DFT results

| Crystal | Space group | System | Theory | Remark | Result |
|---|---|---|---|---|---|
| the reaction Al(CH3CH(CH2)CH3)(iPr-amd)* → Al(iPr-amd)* + CH3CH(CH2)CH3* on Al/Co-terminated CoAl(110) | - | iPr-amd: N,N'-diisopropylacetamidinate | rev-vdW-DF2 | this method puts whole depositions too far uphill | ΔE_rxn (species adsorbed separately) -0.36 eV |
| ReAl6 | Cmcm | single-crystalline, (101) top surface, I ∥ [010], specularity parameter p = 0 at all surfaces | r2SCAN + a Boltzmann size-effect model | not checked against measurements; its bulk resistivity comes from a calculation that missed its lab check | 295 K resistivity of a square nanowire, 5 nm × 5 nm cross-section 90.1 μΩ·cm; 295 K resistivity of a square nanowire, 10 nm × 10 nm cross-section 64.1 μΩ·cm; 295 K resistivity of a square nanowire, 20 nm × 20 nm cross-section 51.2 μΩ·cm |
| a-SiC:H with 42 at.% H (modeled as Si40C44H60) | - | reaction Si-Si + H2 → Si-H + H-Si of one molecule with one Si-Si bond, at one 2.4 Å bond picked as typical, with the attacked Si bonded to 3 C and 1 Si, and the leaving Si to 1 H, 1 C and 2 Si at angles of 106°, 107° and 115° to the bond | rev-vdW-DF2 on r2SCAN+rVV10 geometries | not checked against measurements; the glass is a bond-switching model | initial-state energy (molecule next to the bond) referenced to the free gas and the bare glass -0.11 eV |
| electron-induced dipolar dissociation of gaseous SiF3I into I⁻ and SiF3⁺ | - | - | PBE0-D3(BJ)//ωB97X-D3(BJ) | not checked against measurements | thermodynamic threshold (T = 0 K) 9.61 eV |
| the reaction NH3* + F* → NH2* + HF* on Al/Ni-terminated NiAl(110) | - | - | optB88-vdW//rev-vdW-DF2 | the same calculation in rev-vdW-DF2 missed its lab check | Ea relative to separately adsorbed reactants 1.42 eV |
| the gas-phase dissociative ionization e⁻ + ReO(OMe) → ReO + OCH3⁺ (rearranged) + 2 e⁻ | - | - | CCSD(T)//ωB97X-D3(BJ) | not checked against measurements; some of this molecule's thresholds have a large triples correction; a ground state's spin is unsure; lacks the spin-orbit correction | thermodynamic threshold (T = 0 K) 11.77 eV |
| gas-phase dissociation Si(NMe2)2(OMe) → Si(NMe2)2 + OCH3 | - | - | PBE0-D3(BJ)//ωB97X-D3(BJ) | not checked against measurements | bond dissociation energy at 0 K 2.86 eV |
| atomic iodine overlayer on the nickel (111) surface | - | cell cross-section 0.85 nm^2 | optB88-vdW//rev-vdW-DF2 | not checked against measurements | adlayer formation energy per adsorbate at 1.2/nm², with gas-phase I2 as the reference state -2.04 eV; adlayer formation energy per adsorbate at 2.4/nm², with gas-phase I2 as the reference state -2.03 eV; adlayer formation energy per adsorbate at 3.5/nm², with gas-phase I2 as the reference state -2.03 eV; adlayer formation energy per adsorbate at 4.7/nm², with gas-phase I2 as the reference state -2.03 eV; adlayer formation energy per adsorbate at 5.9/nm², with gas-phase I2 as the reference state -1.81 eV; adlayer formation energy per adsorbate at 7.1/nm², with gas-phase I2 as the reference state -1.59 eV |
| Si3Ge (P-4m2) with Al on 12.5% of the Ge sites (1.5×10²¹ cm⁻³) | - | ordered alloy, periodic array of neutral dopants, at the undoped r2SCAN lattice, no spin-orbit coupling | r2SCAN | not checked against measurements | EV − EF (undoped host with the same number of holes in jellium) 0.428 eV |
| amorphous Al2O3 with 7.2 OH/nm² | - | bis(ethylcyclopentadienyl)ruthenium adsorbed on a full inhibitor layer of bis(dimethylamino)dimethylsilane (bound by SiMe2(NMe2)2 + H* → SiC4H12N* + C2H7N; 1.8 per nm²), 1.11 nm² surface unit cell, gas-phase pressure of 10 Pa | transition-state theory on optB88-vdW//r2SCAN+rVV10 | not checked against measurements; one patch of a glass that a learned potential made; the slab has a lower form; with estimated vibrations | base-10 logarithm of the equilibrium fractional coverage of the intact adsorbate at 250 °C, without reactions -6.0 |
| dinickel silicide | Pnma | random substitution of nickel by silicon, 5% of Ni sites, equivalent to 3.1 per 100 total lattice sites | r2SCAN on PBEsol geometries | - | N(EF) 0.43 states/(eV atom) |
| H_i in a-In-Zn-O (In:Zn = 1:5) | - | sample #5, 150 atoms | r2SCAN | a learned potential made the glass; not checked against measurements; the RPA puts such levels lower in energy; the trap may ionise in a larger cell | depth of the thermodynamic transition level ε(+1/-1) below the CBM, using the most stable site for each charge -0.91 eV |